Simulation summary

[r²SCAN] hexagonal Hf3Cu4Ge2 (P-62m): ωp = 2.4 eV, ⟨v_F²⟩^(1/2) = 0.31 ×10⁶ m/s, N_↑(EF) + N_↓(EF) = 0.37 per eV per atom, electron-phonon coupling parameter λep = 0.34, electron–phonon transport coupling constant λtr = 0.37, phonon energy at which the cumulative transport electron-phonon coupling reaches half its total = 15 meV
[r²SCAN] hexagonal Zr6CuTe2 (P-62m): ωp = 2.2 eV, ⟨v_F²⟩^(1/2) = 0.26 ×10⁶ m/s, electron–phonon coupling-weighted log-average phonon energy ħω_log = 18 meV, ħω̄_2 = 20 meV, λ⟨ω²⟩ = 110 meV², phonon energy at which the cumulative electron-phonon coupling λ(ω) reaches half its total = 19 meV
[r²SCAN] orthorhombic Cu3Al (Pmmn): Drude plasma frequency in the a direction = 9.1 eV, plasma energy ħω_p in the b direction = 7.8 eV, c-axis plasma frequency = 7.8 eV
[r²SCAN] C15 LaRh2 (Fd-3m): ωp = 3.7 eV, ⟨v_F²⟩^(1/2) = 0.48 ×10⁶ m/s, N_↑(EF) + N_↓(EF) = 0.42 per eV per atom, electron-phonon coupling parameter λep = 0.31, electron–phonon transport coupling constant λtr = 0.32, phonon energy at which the cumulative transport electron-phonon coupling reaches half its total = 13 meV
[r²SCAN] tetragonal Sc2Ir5P2 (P4/mmm): ωp = 3.4 eV, ⟨v_F²⟩^(1/2) = 0.46 ×10⁶ m/s, electron–phonon coupling-weighted log-average phonon energy ħω_log = 19 meV, ħω̄_2 = 26 meV, λ⟨ω²⟩ = 160 meV², phonon energy at which the cumulative electron-phonon coupling λ(ω) reaches half its total = 17 meV
[r²SCAN] hexagonal HoCuGe (P6_3mc): ωp = 2.1 eV, ⟨v_F²⟩^(1/2) = 0.48 ×10⁶ m/s, N_↑(EF) + N_↓(EF) = 0.13 per eV per atom, electron-phonon coupling parameter λep = 0.12, electron–phonon transport coupling constant λtr = 0.13, phonon energy at which the cumulative transport electron-phonon coupling reaches half its total = 15 meV
[r²SCAN] ScRuGa3 (Pm-3m): ωp = 3.6 eV, ⟨v_F²⟩^(1/2) = 0.57 ×10⁶ m/s, electron–phonon coupling-weighted log-average phonon energy ħω_log = 14 meV, ħω̄_2 = 18 meV, λ⟨ω²⟩ = 99 meV², phonon energy at which the cumulative electron-phonon coupling λ(ω) reaches half its total = 15 meV
[PBEsol with spin–orbit coupling] orthorhombic LaSn2 (Cmmm): Drude plasma frequency in the a direction = 4.6 eV, plasma energy ħω_p in the b direction = 3.8 eV, c-axis plasma frequency = 3.9 eV
[PBEsol with spin–orbit coupling] NbPt2 (Immm): ωp = 5.9 eV, ⟨v_F²⟩^(1/2) = 0.63 ×10⁶ m/s, N_↑(EF) + N_↓(EF) = 0.53 per eV per atom, electron-phonon coupling parameter λep = 0.40, electron–phonon transport coupling constant λtr = 0.43, phonon energy at which the cumulative transport electron-phonon coupling reaches half its total = 17 meV
[PBEsol with spin–orbit coupling] orthorhombic Pd3Te2 (Cmcm): ωp = 4.5 eV, ⟨v_F²⟩^(1/2) = 0.51 ×10⁶ m/s, electron–phonon coupling-weighted log-average phonon energy ħω_log = 9.1 meV, ħω̄_2 = 11 meV, λ⟨ω²⟩ = 87 meV², phonon energy at which the cumulative electron-phonon coupling λ(ω) reaches half its total = 9.2 meV
[PBEsol with spin–orbit coupling] orthorhombic Sr3Al2Sn2 (Immm): ωp = 2.3 eV, ⟨v_F²⟩^(1/2) = 0.47 ×10⁶ m/s, electron–phonon coupling-weighted log-average phonon energy ħω_log = 13 meV, ħω̄_2 = 16 meV, λ⟨ω²⟩ = 69 meV², phonon energy at which the cumulative electron-phonon coupling λ(ω) reaches half its total = 12 meV
[PBEsol with spin–orbit coupling] tetragonal Nb3Au2 (I4/mmm): ωp = 4.3 eV, ⟨v_F²⟩^(1/2) = 0.42 ×10⁶ m/s, N_↑(EF) + N_↓(EF) = 0.69 per eV per atom, electron-phonon coupling parameter λep = 0.48, electron–phonon transport coupling constant λtr = 0.46, phonon energy at which the cumulative transport electron-phonon coupling reaches half its total = 19 meV
[r²SCAN] tetragonal Hf5MnZn4 (P4/mmm): Drude plasma frequency in the a direction = 3.0 eV, c-axis plasma frequency = 1.3 eV
[PBEsol with spin–orbit coupling] rhombohedral Ba2PtCu (R3m): ωp = 3.1 eV, ⟨v_F²⟩^(1/2) = 0.35 ×10⁶ m/s, N_↑(EF) + N_↓(EF) = 1.04 per eV per atom, electron-phonon coupling parameter λep = 0.35, electron–phonon transport coupling constant λtr = 0.36, phonon energy at which the cumulative transport electron-phonon coupling reaches half its total = 7.8 meV
[r²SCAN] Ta5Al3C (P63/mcm): Drude plasma frequency in the a direction = 2.5 eV, c-axis plasma frequency = 3.7 eV
[r²SCAN] orthorhombic Nb3GaC (Cmcm): ωp = 3.3 eV, ⟨v_F²⟩^(1/2) = 0.37 ×10⁶ m/s, N_↑(EF) + N_↓(EF) = 0.46 per eV per atom, electron-phonon coupling parameter λep = 0.51, electron–phonon transport coupling constant λtr = 0.52, phonon energy at which the cumulative transport electron-phonon coupling reaches half its total = 21 meV
[r²SCAN] tetragonal HfNiCuSi2 (I-4m2): ωp = 4.4 eV, ⟨v_F²⟩^(1/2) = 0.64 ×10⁶ m/s, electron–phonon coupling-weighted log-average phonon energy ħω_log = 20 meV, ħω̄_2 = 27 meV, λ⟨ω²⟩ = 140 meV², phonon energy at which the cumulative electron-phonon coupling λ(ω) reaches half its total = 17 meV
[r²SCAN] rhombohedral V2WMo2 (R-3m): ωp = 6.0 eV, ⟨v_F²⟩^(1/2) = 0.60 ×10⁶ m/s, N_↑(EF) + N_↓(EF) = 0.56 per eV per atom, electron-phonon coupling parameter λep = 0.25, electron–phonon transport coupling constant λtr = 0.25, phonon energy at which the cumulative transport electron-phonon coupling reaches half its total = 28 meV
[r²SCAN] orthorhombic Ca3Al2Ge2 (Immm): Drude plasma frequency in the a direction = 3.2 eV, plasma energy ħω_p in the b direction = 3.1 eV, c-axis plasma frequency = 0.95 eV
[r²SCAN] MgCu2-type SrAl2 (Fd-3m): ωp = 5.3 eV, ⟨v_F²⟩^(1/2) = 0.76 ×10⁶ m/s, N_↑(EF) + N_↓(EF) = 0.45 per eV per atom, electron-phonon coupling parameter λep = 0.44, electron–phonon transport coupling constant λtr = 0.44, phonon energy at which the cumulative transport electron-phonon coupling reaches half its total = 24 meV
[r²SCAN] CaRhIn (Pnma): ωp = 4.4 eV, ⟨v_F²⟩^(1/2) = 0.55 ×10⁶ m/s, N_↑(EF) + N_↓(EF) = 0.52 per eV per atom, electron-phonon coupling parameter λep = 0.32, electron–phonon transport coupling constant λtr = 0.32, phonon energy at which the cumulative transport electron-phonon coupling reaches half its total = 10 meV
[PBEsol with spin–orbit coupling] SrCuSn2 (Cmcm): ωp = 4.4 eV, ⟨v_F²⟩^(1/2) = 0.72 ×10⁶ m/s, N_↑(EF) + N_↓(EF) = 0.35 per eV per atom, electron-phonon coupling parameter λep = 0.52, electron–phonon transport coupling constant λtr = 0.54, phonon energy at which the cumulative transport electron-phonon coupling reaches half its total = 7.0 meV
[r²SCAN] hexagonal SmCuPb (P6_3mc): ωp = 1.8 eV, ⟨v_F²⟩^(1/2) = 0.48 ×10⁶ m/s, N_↑(EF) + N_↓(EF) = 0.13 per eV per atom, electron-phonon coupling parameter λep = 0.09, electron–phonon transport coupling constant λtr = 0.10, phonon energy at which the cumulative transport electron-phonon coupling reaches half its total = 12 meV
[PBEsol with spin–orbit coupling] cubic Hf3In (Pm-3m): ωp = 3.6 eV, ⟨v_F²⟩^(1/2) = 0.39 ×10⁶ m/s, N_↑(EF) + N_↓(EF) = 0.70 per eV per atom, electron-phonon coupling parameter λep = 0.35, electron–phonon transport coupling constant λtr = 0.35, phonon energy at which the cumulative transport electron-phonon coupling reaches half its total = 13 meV